First-principles data

Crystal	System	Method	Remark	Result
unpassivated clean InSb(110) surface	reaction GaCl(g) → GaCl* (adsorption of a growth species), 1.80 nm² surface cell	RPBE//r2SCAN+rVV10	not checked against measurements	adsorption energy (negative if bound) -0.42 eV
surface-bound S atom on the Si-terminated ZrSi2(021) slab	axes c < a < b, 1.6×10¹⁴ S atoms/cm², most stable site	rev-vdW-DF2	this method missed its lab check on pure metals	adsorption energy (S taken from gaseous H2S minus H2, negative if exothermic) -2.18 eV
one NO molecule on suspended single-layer hexagonal BN with a 10-atom vacancy of two fused hexagonal rings, each of the 8 rim atoms bearing one H	relaxed defect with distinct sides, one designated upper	RPBE-D3(0) on r2SCAN+rVV10 geometries	r2SCAN+rVV10 missed its lab check on the few such cases measured	adsorption energy (in its physisorption well on the way out below, negative if bound) -0.139 eV; adsorption energy (in its physisorption well on the upper side on the way in, negative if bound) -0.159 eV
(2×2) reconstruction of clean InAs(111)B	reaction GaCH3(g) → GaCH3* (adsorption of a growth species), 1.92 nm² surface cell	rev-vdW-DF2//r2SCAN+rVV10	not checked against measurements; includes a rearrangement of the surface	adsorption energy (negative if bound) -1.53 eV
atomic P adsorbate on the Pd(100) slab	1.6 phosphorus atoms per square nanometre, energetically most favourable site	RPBE on rescaled rev-vdW-DF2 geometries	the same calculation in rev-vdW-DF2 missed its lab check on pure metals	adsorption energy (P taken from gaseous PH3 minus 3/2 H2, negative if exothermic) -2.47 eV
atomic chlorine adsorbed on the Al–Ru-terminated (110) surface of RuAl	1.3 chlorine atoms per square nanometre, energetically most favourable site	RPBE on rescaled rev-vdW-DF2 geometries	the same calculation in rev-vdW-DF2 missed its lab check on pure metals	adsorption energy (Cl taken from gaseous HCl minus ½ H2, negative if exothermic) -0.97 eV
atomic P on the W(100) surface	1.2 P atoms/nm², most stable site	r2SCAN+rVV10 on rescaled rev-vdW-DF2 geometries	the same calculation in rev-vdW-DF2 missed its lab check on pure metals	adsorption energy (P taken from gaseous PH3 minus 3/2 H2, negative if exothermic) -3.62 eV